{"formula": "In2GaAlSb2As2", "sg": "Pmm2", "case": "2 + 2 superlattice", "xc": "PET-MAD-S 1.6 (machine-learned potential)", "transverse speed of sound in a polycrystal [km/s]": 2.251, "elastic Debye temperature [K]": 244.2}
{"formula": "Ga2Al2PAs2Sb", "sg": "Amm2, #38", "case": "1 + 1 superlattice", "xc": "PET-OMAD-S+D3(BJ) (machine-learned potential)", "transverse speed of sound in a polycrystal [km/s]": 2.749, "elastic Debye temperature [K]": 321.6}
{"formula": "Ga2Al2AsP2Sb", "sg": "Pm", "xc": "GFN1-xTB (tight binding)", "transverse speed of sound in a polycrystal [km/s]": 2.750, "elastic Debye temperature [K]": 320.8}
{"formula": "PbSi2Ge3", "sg": "Imm2", "xc": "DFT (LDA)", "transverse speed of sound in a polycrystal [km/s]": 2.889, "elastic Debye temperature [K]": 334.6}